Be2NpI8 in No. 12, Np-237 Moessbauer spectrometry by r2SCAN+rVV10 → Np Mössbauer isomer shift with respect to NpAl2 3 mm/s
FrSbF6 in No. 148 by r2SCAN → average Bader volume of Fr 40.6 Å^3, average Bader volume of Sb 8.2 Å^3, average Bader volume of F 17.1 Å^3